Simulation summary

At the LAK with a full core hole on r²SCAN geometries level, an O atom (of a hydroxyl; neighbours Zn at 2.02 Å (which has 4 O), Zn at 2.09 Å (4 O), In at 2.33 Å (6 O); H at 0.967 Å; 0.97 Å from the defect) at interstitial H (charge +1; as a hydroxyl; nearest metals Zn at 2.4 Å, Zn at 2.5 Å, Zn at 2.5 Å, In at 2.8 Å and Zn at 2.9 Å) in amorphous In-Zn-O with In:Zn = 2:1 (remark: such values missed their lab check; a learned potential made the glass) shows an O K-edge NEXAFS onset shift referenced to the same atom without the defect of 0.86 eV and a centre-of-gravity shift of the O K-edge absorption spectrum with respect to the same atom in the defect-free cell of 0.77 eV. According to HISS, a substitutional K impurity at the Ga site in monoclinic gallium oxide (6-fold O-coordinated Ga site, mean distance 2.00 Å, total magnetic moment 1 μB for q = +1 and 0 μB for q = 0) (remark: the same atoms are lower as another defect; such values missed their lab check) has a photoluminescence linewidth at 0 K for recombination of a conduction-band electron with the defect in charge state +1 of 0.59 eV. According to DD-r²SCAN, the Si-vacancy pair (Si_In–V_In) in indium phosphide (most stable geometry for each charge state) has a lowest principal value of the elastic dipole tensor for q = -2, EF = E_VBM (positive = expansive) of -17.5 eV, a P2 (principal elastic dipole components ordered P1 ≤ P2 ≤ P3, positive = expansive), q = -2, EF = E_VBM of -16.7 eV and a P1 in the -2 charge state for EF = Ev (elastic dipole principal values ordered P1 ≥ P2 ≥ P3, positive for dilatation of the crystal) of -14.1 eV. At the DD-PBE0 on HSE06 geometries level, a substitutional vanadium impurity at the Zr site in m-zirconia (charge -2, spin 3/2, about C1 symmetry, nucleus: O with 2 Zr at 1.99 to 2.08 Å and 1 V at 2.17 Å, 2.17 Å from the atom with the most spin) shows an isotropic hyperfine interaction with the oxygen-17 nucleus of 2.76 MHz, an anisotropic ¹⁷O hyperfine coupling constant b (A∥ = a + 2b) of -0.15 MHz, a quadrupolar coupling constant χ of oxygen-17 of -0.89 MHz and a site spin magnetisation (Voronoi-cell integration) of 0.030 electrons.